DFT results

compound & symmetry & theory & K$_{0}$ [GPa] \\
\hline
Ca3Al2O6 & I4/mmm & r²SCAN+rVV10 & 153 \\
tetragonal FeCo$_{5}$Ga$_{4}$ & No. 123 & r2SCAN meta-GGA & 186 \\